Computed values

formula; symmetry; system; method; result
Co3CdN; Pm-3m; (110) surface; r²SCAN; surface energy 1.7 J/m²
NdMo2Fe10; Immm; -; r²SCAN; "shear modulus 70 GPa; Young's modulus 180 GPa"